When Ba$_7$Bi$_2$SbO$_2$ (I4/mmm, no. 139) is calculated with r²SCAN+rVV10, the shear modulus is 19.7 GPa, the Young's modulus is 50.4 GPa, the Poisson ratio is 0.28, the density is 6.15 g/cm³, the hydrostatic bulk modulus is 38.0 GPa and the universal anisotropy index is 0.18.
When CuNO$_3$ (R-3c, no. 167) is calculated with r2SCAN meta-GGA, the shear modulus is 21.2 GPa, the Young's modulus is 58.3 GPa, the Poisson ratio is 0.38, the density is 4.20 g/cm³, the hydrostatic bulk modulus is 75.6 GPa and the universal anisotropy index is 0.57.
We ran r²SCAN+U on Zn$_3$CoFe$_8$O$_{16}$ (P-4m2, no. 115) and found that its shear modulus is 74.7 GPa, its Young's modulus is 197 GPa, its Poisson ratio is 0.32, its density is 5.27 g/cm³, its hydrostatic bulk modulus is 184 GPa and its universal anisotropy index is 0.44.
When RbC3O3 (C2/m) is calculated with r2SCAN meta-GGA, the shear modulus is 9.4 GPa, the Young's modulus is 25.1 GPa, the Poisson ratio is 0.33, the density is 2.88 g/cm³, the hydrostatic bulk modulus is 19.6 GPa and the universal anisotropy index is 6.7.